formula; case; method; remark; areal density of contacts from the film's Sc to the electrode's Ti [per nm²]; shortest length of contacts from the film's Sc to the electrode's Ti [Å]; mean length of contacts from the film's Sc to the electrode's Ti [Å]
shorted parallel-plate capacitor made of (0001)-oriented WZ Al0.67Sc0.33N and (111)-oriented, titanium-terminated TiN electrodes; 8 cation planes thick, ordered alloy with zigzag chains of the rarer cation, rock-salt TiN strained to fit the film, abrupt single-domain model, with Ru in place of the metal of the electrode's first plane at its top interface, polarized toward the top interface, at the interface that the polarization points away from; r2SCAN+rVV10; "not checked against measurements; the electrode is strained by up to 5.6%"; 14.5; 2.69; 3.17